{"compound": "orthorhombic La4O4TeS", "space_group": "Cmmm, No. 65", "method": "DFT (PBEsol)", "conduction-band effective mass [m_0]": 0.66}
{"compound": "orthorhombic GaCd2NaSe2S2", "space_group": "Fmm2, No. 42", "method": "DFT (PBEsol)", "conduction-band effective mass [m_0]": 0.15}